DFT results

Crystal & Space group & Method & Remark & Result \\
\hline
Pt2Mg3In & Pn-3m & hybrid DFT (HSE06) & - & highest Gamma-point phonon wavenumber of the calculated cell 278.1 cm⁻¹ \\
zinc-blende GaSb & F-43m & DFT (r2SCAN) & - & highest Gamma-point phonon wavenumber of the calculated cell 223.4 cm⁻¹ \\
CdHg2Se3 & Cmc21 & DFT (r2SCAN) & - & highest Gamma-point phonon wavenumber of the calculated cell 184.6 cm⁻¹ \\
LaCo4Ga & Cmmm & SevenNet-l3i5 (machine-learned potential) & doubtful: it relaxed to a cell whose proportions differ from the given one's by over 8% & highest Gamma-point phonon wavenumber of the calculated cell 249.6 cm⁻¹ \\
MgZn4Te2Se3 & P1 & DFT (PBEsol) & - & highest Gamma-point phonon wavenumber of the calculated cell 286.8 cm⁻¹; mixing energy relative to MgZn₄Se₅ and MgZn₄Te₅ in the I-4 structure 17.05 meV per atom; directionally averaged hole effective mass (harmonic mean) 0.270 m₀ \\
beta-O₂Sb & - & DFT (r2SCAN) & - & highest Gamma-point phonon wavenumber of the calculated cell 801.2 cm⁻¹ \\
cubic HgTe & F-43m & DFT (PBEsol) & - & highest Gamma-point phonon wavenumber of the calculated cell 108.8 cm⁻¹ \\
ordered Zn₀.₇₅Hg₀.₂₅Se & Amm2 & DFT (LDA) & - & highest Gamma-point phonon wavenumber of the calculated cell 234.8 cm⁻¹; mixing energy relative to HgSe and ZnSe in the P42/mnm structure 19.47 meV per atom \\
NiPtTa₆ & Pm-3 & DFT (r2SCAN) & - & highest Gamma-point phonon wavenumber of the calculated cell 270.6 cm⁻¹; mixing energy relative to Ta₃Pt and Ta₃Ni in the Pm-3n structure -3.393 meV per atom \\
As₃In₄N & Pm-3m & SevenNet-0 (machine-learned potential) & - & highest Gamma-point phonon wavenumber of the calculated cell 151.7 cm⁻¹ \\
AsBr₅ClMgRb & P1 & DFT (r2SCAN) & - & highest Gamma-point phonon wavenumber of the calculated cell 285.0 cm⁻¹; mixing energy relative to RbMgAsCl₆ and RbMgAsBr₆ in the P312 structure -0.657 meV per atom \\
Ti3Co2Ag & P4/mmm & MACE-MPA-0 (machine-learned potential) & - & highest Gamma-point phonon wavenumber of the calculated cell 316.4 cm⁻¹ \\